Calculated properties

| compound | symmetry | case | functional | remark | result |
|---|---|---|---|---|---|
| TiN(001)/a-HfO2/a-SiO2/TiN(001) with 1.7 nm⁻² of excess O | - | O atom (bonded to 1 Al at 1.89 Å, 2 Hf at 2.07 to 2.16 Å and 1 Ti at 2.22 Å; bonded to the added Al; 2.1 Å into the amorphous HfO2 from the electrode's outer plane) at Al on N's site (2.3 Å into the amorphous HfO2 from the electrode's outer plane) in a stack | PBEsol ΔSCF on r2SCAN geometries | atoms' shifts narrowly missed their lab check; one small model of the interface; includes a wider rearrangement of the stack; atoms move off their sites | O 1s chemical shift relative to the same atom in the absence of the defect 1.30 eV; ΔE_B^initial(O 1s) vs. the same atom without the defect 1.11 eV; core-hole screening contribution to the O 1s shift with respect to the same atom in the absence of the defect 0.19 eV |
| (101)-oriented α-cristobalite SiO2 with 4.9 × 10¹⁴ surface Si-CH3 groups/cm² | - | O atom (in N2O; bonded to N, and to Si of the surface) of reacted N2O (turned into CH3N2O (with CH3 from the slab, on Si)), coverage 0.61 × 10¹⁴ cm⁻² | HSE06 ΔSCF on r2SCAN+rVV10 geometries | not checked against measurements; other products may be lower | O 1s BE shift (reference: O attached to N in N2O vapor) -4.75 eV |
| ZnO | - | In-vacancy pair (In_Zn–Vac_Zn), charge -1, atom: O with 3 Zn at 1.88 to 1.89 Å, 2.1 Å from the defect | r2SCAN ΔSCF | such values missed their lab check | O 1s core-level binding energy shift from the defect-free crystal -1.53 eV; initial-state contribution to the O 1s core-level shift relative to the perfect crystal -1.58 eV; final-state term of the O 1s CLS (referenced to the defect-free bulk) 0.05 eV |
| amorphous InGaZnO4 of low density (5.53 g/cm³) | - | O atom (neighbours Ga at 1.87 Å (which has 4 O), Zn at 2.01 Å (4 O), In at 2.14 Å (5 O), In at 2.43 Å (5 O)), defect-free, quenched sample 4 | r2SCAN ΔSCF | not checked against measurements; a learned potential made the glass | core-electron binding energy shift ΔCEBE of O 1s from the O mean in the defect-free film 0.87 eV |
| Si0.5Ge0.5(100), with OH on each dimer's Si and H on its Ge, on alternate sides of the row | - | O atom (bonded to Mo; one of 2 alike) of intact adsorbed MoO2Cl2, coverage 0.82 per nm² | HSE06 ΔSCF on r2SCAN+rVV10 geometries | not checked against measurements; one random arrangement of the alloy; at best metastable, as a reacted form is lower; less sure, as electrons probably drifted into a level that the hole pulls down | O 1s BE shift (reference: O attached to Mo in MoO2Cl2 vapor) -3.05 eV |
| In-Zn-O in the amorphous phase (In:Zn at. ratio 1:1) | - | O atom (neighbours In at 2.05 Å (which has 5 O), In at 2.09 Å (5 O), In at 2.17 Å (6 O); 2.53 Å from the defect) at an O vacancy holding one H (charge +1; as H on metal; the missing O was bonded to 4 In; nearest metals In at 2.1 Å, In at 2.2 Å, In at 2.2 Å, In at 2.4 Å and Zn at 3.5 Å) | LAK ΔSCF on r2SCAN geometries | not checked against measurements; a learned potential made the glass; without the cell's charged background, about 0.2 eV higher per unit of positive charge | core-electron binding energy shift ΔCEBE of O 1s from the O mean in the defect-free film -0.01 eV |
| 4H-SiC | - | O-O pair (O_C–O_i), 4H polytype, charge 0, on the C site with 4 Si at 1.89 Å, atom: O with 2 Si at 1.62 Å, part of the defect, the higher in binding energy of 2 such | PBEsol ΔSCF on r2SCAN geometries | such values missed their lab check | O 1s XPS chemical shift vs. O on the C site (q = +2) -3.07 eV |
| hydroxylated monoclinic HfO2 (-111) facet with 2.3 terminal OH and 2.3 μ-OH groups per nm² | - | O atom (bonded to H and O, and to Hf of the surface; donating an H bond to O) of intact adsorbed H2O2, coverage 0.76 × 10¹⁴ cm⁻² | r2SCAN ΔSCF on r2SCAN+rVV10 geometries | not checked against measurements; less sure, as electrons probably drifted into a level that the hole pulls down | shift in oxygen 1s binding energy from that of oxygen bonded to hydrogen and oxygen in H2O2 vapor -2.14 eV; final-state (screening) part of the O 1s shift (relative to O bonded to H and O in gaseous H2O2) -2.40 eV |
| In-Ga-O in the amorphous phase (In:Ga at. ratio 1:1) | - | O atom (neighbours In at 2.09 Å (which has 5 O), In at 2.09 Å (5 O), In at 2.15 Å (6 O); 2.42 Å from the defect) at an O vacancy (charge +2; the missing O was bonded to 3 In and 1 Ga; nearest metals Ga at 2.0 Å, In at 2.3 Å, In at 2.5 Å, In at 2.7 Å and In at 3.3 Å) | LAK ΔSCF on r2SCAN geometries | not checked against measurements; a learned potential made the glass; without the cell's charged background, about 0.2 eV higher per unit of positive charge | core-electron binding energy shift ΔCEBE of O 1s from the O mean in the defect-free film -0.16 eV |
| ordered Hf0.5Zr0.5O2 | Pc | Ag atom occupying a Hf lattice site, polar orthorhombic phase, Hf and Zr in alternate (001) planes, charge -3, atom: O with 2 Zr at 2.09 to 2.11 Å, 1 Hf at 2.15 Å and 1 Ag at 2.32 Å, 2.3 Å from the defect | r2SCAN ΔSCF | such values missed their lab check | oxygen 1s core-electron binding energy minus its value at the same site in the defect-free lattice -0.99 eV; O 1s XPS chemical shift vs. the mean of all oxygen sites in the defect-free crystal -0.78 eV; initial-state term of ΔE_B(O 1s) (defective minus perfect crystal, same site) -0.85 eV; final-state contribution to the O 1s core-level shift relative to the same site in the perfect crystal -0.14 eV |
| In-Ga-Zn oxide (amorphous, 1:2:1 metal atomic ratio) | - | O atom (neighbours Ga at 1.87 Å (which has 4 O), In at 2.11 Å (5 O), In at 2.22 Å (6 O), In at 2.58 Å (4 O); 2.07 Å from the defect) at an O vacancy (charge 0; the missing O was bonded to 3 In and 1 Ga; nearest metals In at 1.3 Å, Ga at 2.0 Å, In at 2.4 Å, In at 2.5 Å and Zn at 3.1 Å) | HSE06 ΔSCF on r2SCAN geometries | not checked against measurements; a learned potential made the glass | core-electron binding energy shift ΔCEBE of O 1s from the O mean in the defect-free film 0.26 eV |
| Al2O3 on Si(001) | - | O atom (bonded to 3 Al at 1.76 to 1.85 Å; 6.7 Å into the amorphous Al2O3 from the interface) in a stack | r2SCAN ΔSCF on HSE06 geometries | atoms' shifts narrowly missed their lab check; one small model of the interface | O 1s XPS peak shift towards higher binding energy from the average position inside the amorphous Al2O3 0.16 eV |
| In-Ga-Zn oxide (amorphous, 1:4:1 metal atomic ratio) | - | O atom (neighbours Ga at 1.86 Å (which has 4 O), Ga at 1.92 Å (5 O), In at 2.09 Å (5 O)), pristine structure from quench run 2 | HSE06 ΔSCF on r2SCAN geometries | not checked against measurements; a learned potential made the glass | core-electron binding energy shift ΔCEBE of O 1s from the O mean in the defect-free film 0.31 eV |
| Mo(110) with half a monolayer of O adsorbed at three-fold hollows in a (2×1) pattern | - | O atom (in O4Ru; bonded to Ru, and to 2 Mo of the surface) of reacted RuO4 (split into O3Ru (on Mo) and O (on Mo)), coverage 0.89 × 10¹⁴ cm⁻² | r2SCAN ΔSCF on r2SCAN+rVV10 geometries | not checked against measurements; other products may be lower | chemical shift of the oxygen 1s binding energy relative to oxygen bonded to ruthenium in RuO4 vapour, corrected by adding the work function of the adsorbate-free surface -4.13 eV; initial-state contribution to the oxygen 1s chemical shift from oxygen bonded to ruthenium in RuO4 vapour, corrected by adding the adsorbate-free substrate's work function -1.12 eV; final-state contribution to the O 1s core-level shift relative to O bonded to Ru in gas-phase RuO4, with the work function of the adsorbate-free surface added -3.01 eV |
| amorphous-phase Ga2O3 | - | O atom (neighbours Ga at 1.87 Å (which has 4 O), Ga at 1.89 Å (5 O), Ga at 2.07 Å (6 O), Ga at 2.32 Å (5 O)), pristine structure from quench run 4 | r2SCAN ΔSCF | not checked against measurements; a learned potential made the glass | core-electron binding energy shift ΔCEBE of O 1s from the O mean in the defect-free film -0.02 eV |
| SiO2 on the {0001} faces of 4H-SiC (structural model 4) | - | O atom (bonded to 2 Si at 1.63 to 1.65 Å with an angle of 131°; 3.0 Å from the defect's centre; 0.9 Å into the amorphous SiO2 from the interface at the Si face (0001) of 4H-SiC) at a regular C-C bond with added H (charge -1; 0.5 Å into the 4H-SiC from the interface at the Si face (0001) of 4H-SiC) in a stack | PBEsol ΔSCF on HSE06 geometries | atoms' shifts narrowly missed their lab check; one small model of the interface; the named bond stays whole, and another breaks | O 1s chemical shift relative to the same atom in the absence of the defect -0.38 eV; ΔE_B^initial(O 1s) vs. the same atom without the defect -0.40 eV; core-hole screening contribution to the O 1s shift with respect to the same atom in the absence of the defect 0.02 eV |
| metal-insulator-metal stack of monoclinic (010) HfO2 with (001) TiN electrodes and an additional oxygen dose of 3.7 × 10¹⁴ atoms/cm² | - | O atom (bonded to 1 Ti at 1.93 Å and 2 Hf at 2.13 to 2.25 Å; 3.1 Å from the defect's centre; 2.1 Å into the monoclinic HfO2(010) from the electrode's outer plane) at O on N's site (in the electrode's outer plane) in a stack | PBEsol ΔSCF on r2SCAN geometries | atoms' shifts narrowly missed their lab check; one small model of the interface; the shift's zero is unsure by a few tenths of an eV | O 1s core-level binding-energy shift ΔE_B from the mean peak position 3 to 5.5 Å from the metal in monoclinic HfO2(010) with the defect absent -0.49 eV; initial-state part of the O 1s XPS chemical shift, measured from the mean line position 3–5.5 Å away from the metal in (010)-oriented monoclinic HfO2 with the defect absent 0.13 eV; O 1s ΔBE, final-state part (ref. mean line 3–5.5 Å from the metal in defect-free m-HfO2(010)) -0.62 eV |
| In-Ga-Zn oxide (amorphous, 2:1:1 metal atomic ratio) | - | O atom (neighbours Ga at 1.90 Å (which has 5 O), In at 2.05 Å (4 O), In at 2.20 Å (5 O), In at 2.38 Å (7 O); 2.59 Å from the defect) at an O vacancy holding one H (charge +1; as H on metal; the missing O was bonded to 3 In and 1 Zn; nearest metals Zn at 1.9 Å, In at 2.2 Å, In at 2.4 Å, In at 2.6 Å and In at 3.5 Å) | HSE06 ΔSCF on r2SCAN geometries | not checked against measurements; a learned potential made the glass; without the cell's charged background, about 0.2 eV higher per unit of positive charge | core-electron binding energy shift ΔCEBE of O 1s from the O mean in the defect-free film 0.19 eV |
| In-Ga-Zn oxide (amorphous, 1:1:2 metal atomic ratio) | - | O atom (neighbours Zn at 1.96 Å (which has 4 O), Zn at 1.98 Å (4 O), Zn at 2.01 Å (4 O), In at 2.20 Å (6 O); 2.57 Å from the defect) at an O vacancy (charge 0; the missing O was bonded to 1 Ga and 3 Zn; nearest metals Ga at 1.4 Å, Zn at 1.7 Å, Zn at 2.0 Å, Zn at 2.2 Å and In at 2.9 Å) | HSE06 ΔSCF on r2SCAN geometries | not checked against measurements; a learned potential made the glass | core-electron binding energy shift ΔCEBE of O 1s from the O mean in the defect-free film -0.19 eV |
| bare β-Si3N4(0001) | - | O atom (in C2H5O; bonded to C, and to Si of the surface) of reacted EtOH (split into C2H5O (on Si) and H (on N)), coverage 0.67 per nm² | r2SCAN ΔSCF on r2SCAN+rVV10 geometries | not checked against measurements; the surface is metastable, as it has a lower form; other products may be lower | core-level O 1s binding-energy shift (relative to O bonded to H and C in gaseous EtOH) -1.67 eV; initial-state part of the O 1s shift (relative to O bonded to H and C in gaseous EtOH) 0.41 eV; final-state (screening) part of the O 1s shift (relative to O bonded to H and C in gaseous EtOH) -2.08 eV |
| amorphous Al2O3/amorphous In3GaZn2O8 heterostructure | - | O atom (bonded to 2 Al at 1.69 to 1.70 Å with an angle of 136°; 3.7 Å from the defect's centre; 1.9 Å into the amorphous Al2O3 from the interface) at an O vacancy (charge +2; 4.2 Å into the amorphous Al2O3 from the interface) in a stack | HSE06 ΔSCF | atoms' shifts narrowly missed their lab check; one small model of the interface; includes a wider rearrangement of the stack; includes this model's interface dipole | O 1s CLS vs. mean BE inside defect-free a-In3GaZn2O8 -0.09 eV |
| bare Cu(111) | - | O atom (bonded to H and C) of intact adsorbed CF3COOH, coverage 1.14 per nm² | RPBE ΔSCF on r2SCAN+rVV10 geometries | not checked against measurements | XPS chemical shift of O 1s vs. O bonded to H and C in the free CF3COOH molecule, corrected by adding the adsorbate-free surface's work function -2.99 eV |
| bixbyite In2O3 | - | Ge-F pair (Ge_In–F_i), charge 0, on the In site with 6 O at 2.18 Å, atom: O with 1 Ge at 1.94 Å and 3 In at 2.18 to 2.29 Å, 1.9 Å from the defect | r2SCAN ΔSCF | such values missed their lab check | O 1s core-level binding energy shift from the defect-free crystal 0.39 eV; initial-state contribution to the O 1s core-level shift relative to the perfect crystal 0.37 eV; final-state term of the O 1s CLS (referenced to the defect-free bulk) 0.02 eV |
| amorphous HfO2/amorphous SiO2 heterostructure | - | O atom (bonded to 1 H at 0.96 Å, 1 Si at 1.67 Å and 1 Hf at 2.23 Å; bonded to the added H; 1.6 Å into the amorphous SiO2 from the interface) at interstitial H (charge +1; 2.1 Å into the amorphous SiO2 from the interface) in a stack | r2SCAN ΔSCF on HSE06 geometries | atoms' shifts narrowly missed their lab check; one small model of the interface; not converged with the cell's size | O 1s chemical shift relative to the same atom in the absence of the defect 3.59 eV |
| Ga-Zn-O in the amorphous phase (Ga:Zn at. ratio 1:5) | - | O atom (neighbours Ga at 1.84 Å (which has 4 O), Zn at 1.87 Å (3 O), Zn at 1.94 Å (4 O); 2.41 Å from the defect) at an O vacancy (charge +2; the missing O was bonded to 1 Ga and 3 Zn; nearest metals Zn at 2.1 Å, Zn at 2.2 Å, Zn at 2.3 Å, Ga at 2.4 Å and Zn at 3.5 Å) | LAK ΔSCF on r2SCAN geometries | not checked against measurements; a learned potential made the glass; includes a lasting rearrangement of the glass; without the cell's charged background, about 0.2 eV higher per unit of positive charge | core-electron binding energy shift ΔCEBE of O 1s from the O mean in the defect-free film 0.44 eV |
| model structure 3 for the SiO2-on-Si(001) system | - | O atom (bonded to 2 Si at 1.61 to 1.68 Å with an angle of 131°; 3.1 Å from the defect's centre; 1.5 Å into the amorphous SiO2 from the interface) at a Si dangling bond (backed by three Si, a centre of the Pb family) (charge -1; 0.7 Å into the Si from the interface) in a stack | HSE06 ΔSCF | atoms' shifts narrowly missed their lab check; one small model of the interface | O 1s chemical shift relative to the same atom in the absence of the defect -0.71 eV |
| amorphous In-Ga-Zn oxide (In:Ga:Zn = 3:2:1) | - | O atom (neighbours Ga at 1.86 Å (which has 5 O), Zn at 2.01 Å (5 O), In at 2.13 Å (6 O)), defect-free, quenched sample 2 | r2SCAN ΔSCF | not checked against measurements; a learned potential made the glass | core-electron binding energy shift ΔCEBE of O 1s from the O mean in the defect-free film -0.75 eV |
| GaN/SiO2 heterostructure formed on the polar surfaces of GaN | - | O atom (bonded to 3 Si at 1.76 to 1.84 Å; 2.8 Å from the defect's centre; 2.9 Å into the amorphous SiO2 from the interface at the Ga face (0001) of GaN) at an O vacancy (charge +2; 4.4 Å into the amorphous SiO2 from the interface at the Ga face (0001) of GaN) in a stack | HSE06 ΔSCF | atoms' shifts narrowly missed their lab check; one small model of the interface; includes a wider rearrangement of the stack; atoms move off their sites; the defect has rebonded away from its first site | O 1s chemical shift relative to the same atom in the absence of the defect 2.34 eV |
| bare Al(111) | - | O atom (in CO; bonded to C) of the adsorbed product of the step Ru(dmbd)(CO)3 → Ru(dmbd)(CO)2* + CO* (dmbd = 2,3-dimethylbutadiene), coverage 0.91 per nm² | RPBE ΔSCF on r2SCAN+rVV10 geometries | not checked against measurements; the product may have lower forms | work-function-corrected O 1s binding-energy shift (φ of the adsorbate-free surface added) relative to C-bound O in the free Ru(dmbd)(CO)3 molecule -2.52 eV |
| amorphous In-Ga-Zn oxide (In:Ga:Zn = 2:2:1) | - | O atom (neighbours Zn at 1.89 Å (which has 4 O), In at 2.05 Å (5 O), In at 2.07 Å (6 O)), defect-free, quenched sample 2 | LAK ΔSCF on r2SCAN geometries | not checked against measurements; a learned potential made the glass | core-electron binding energy shift ΔCEBE of O 1s from the O mean in the defect-free film -0.76 eV |
| amorphous Ga-Zn oxide (Ga:Zn = 5:1) | - | hydroxyl's O at interstitial H (charge -1; with two electrons trapped on metals) | r2SCAN ΔSCF | a learned potential made the glass; without the cell's charged background, about 0.2 eV higher per unit of positive charge; some sites may ionize in a larger cell; some sites include a lasting rearrangement of the glass; most sites are probably less stable than at charge +1 | O 1s BE shift vs. the defect-free film's O mean (average of 8 sites) 0.97 eV; lowest O 1s core-level shift among 8 sites, relative to the mean O 1s binding energy of the defect-free film -0.14 eV; O 1s core-level binding energy shift relative to the O average in the defect-free film (maximum over 8 sites) 1.69 eV; mean O 1s core-level binding-energy shift over the 4 sites bonded to 2 Ga (relative to the O mean in the defect-free film) 1.30 eV; O 1s core-level binding energy shift relative to the O average in the defect-free film, averaged over the 3 sites bonded to 1 Ga and 1 Zn 0.29 eV |
| Al2O3/4H-SiC(0001) interface | - | O atom (bonded to 3 Al at 1.74 to 1.84 Å; 4.1 Å into the amorphous Al2O3 from the interface at the C face (000-1) of 4H-SiC) in a stack | r2SCAN ΔSCF on HSE06 geometries | atoms' shifts narrowly missed their lab check; one small model of the interface | O 1s XPS peak shift towards higher binding energy from the average position inside the amorphous Al2O3 -0.54 eV |